ordered CaSe0.5S0.5 (2 0 1) [No. 115] was studied in r²SCAN+rVV10, where its surface energy γ equals 0.67 J/m².

Within the study of a defect (r²SCAN, against HSE06's band edges), a Pd_In center in InS [No. 58] is found to have a defect formation energy E_f (EF at midgap, most favorable chemical potentials) of 2.78 eV.

defect chalcopyrite HgIn2Te4 [I-4] was studied in r2SCAN, where its modulus of rigidity equals 14 GPa and its Young's modulus equals 36 GPa.

LuY3In4(AsO4)8 [I-42m] was studied in B3LYP, where its volume equals 12.9 A^3/atom.

Within r2SCAN, SmPtCd [No. 189] is found to have a ΔHf of -0.95 eV atom⁻¹.

Within r²SCAN, against HSE06's band edges, a Cr_In center in ordered In0.5Al0.5P [No. 115] is found to have an EC − ED of 1.76 eV, an acceptor ionization energy of 1.27 eV and a deepest defect level measured from the nearest band edge of 1.00 eV.

Within r2SCAN, Ti2NbZn [I4/mmm] (remark: the magnetic order is undecided) is found to have a net magnetization of 0.17 μ_B/atom.

Sm2Ta2O7Cl2 [No. 12] was studied in r2SCAN, where its modulus of rigidity equals 64 GPa and its Young's modulus equals 166 GPa.

Within HSE06, Tb3GaS2 [No. 71] is found to have a volume of 22.8 A^3/atom.

InGe [F-43m] was studied in r²SCAN+rVV10, where its volume equals 28.6 A^3/atom.

BaCa2Si3O9 [No. 2] was studied in HSE06, where its calculated smallest direct band-gap energy Eg,dir equals 6.51 eV.

ZnAlBS4 [I-4] was studied in r2SCAN, where its modulus of rigidity equals 36 GPa and its Young's modulus equals 93 GPa.

La2Ni2Ag [Immm] was studied in r²SCAN+rVV10, where its bulk modulus K equals 69 GPa.

Within r2SCAN, La2Cu15Zn2 [No. 166] is found to have a density of 8.35 g/cm³, a formation energy with respect to competing phases of 32 meV/atom, a cohesive energy of 3.75 eV atom⁻¹ and a total DOS at the Fermi energy of 0.53 per eV per atom.

ScCo2Si2 [No. 139] was studied in r2SCAN, where its ΔHf equals -0.72 eV atom⁻¹.

Within HSE06, NaGdHgF6 [No. 143] is found to have a calculated smallest direct band-gap energy Eg,dir of 5.58 eV and a calculated band gap including spin-orbit coupling of 5.18 eV.